Simulation summary

Formula; Space group; Theory; net spin moment [μ_B/atom]
post-perovskite magnesium metagermanate; Cmcm; r2SCAN; 0.00
PdGaAl; R-3m; r2SCAN; 0.00